DFT results

formula	symmetry	system	theory	remark	result
additional bismuth atom in the amorphous Ta$_{50}$Si$_{20}$N$_{30}$ matrix	-	relaxation started from the biggest holes in the network, averaged over sites	DFT (r2SCAN)	a learned potential made the glass	Bader charge of Bi at rest -0.40 e; Bader volume of Bi at its equilibrium site 24.7 Å³; m_Bi at the local minimum 0 μ_B; nearest-neighbor distance of Bi in the relaxed structure 2.75 angstrom
NbB$_2$	No. 191	bismuth substitutional on boron	DFT (r2SCAN)	-	QTAIM atomic charge q(Bi) -0.57 e; Bi magnetic moment 0 μ_B; defect relaxation volume 25.4 Å³; minimum Bi-B distance 2.16 angstrom; minimum Bi-Nb distance 2.69 angstrom
TiC	Fm-3m	Bi migration by the vacancy mechanism, on C's site, paired with a vacancy of C	DFT (r2SCAN)	-	q$_{Bader}$(Bi) at the transition state -0.64 e; magnetic moment of Bi at the transition state 0 μ_B; saddle-point relaxation volume 29.2 Å³; shortest Bi-Ti interatomic distance at the saddle point 2.44 angstrom; shortest Bi-C interatomic distance at the saddle point 3.02 angstrom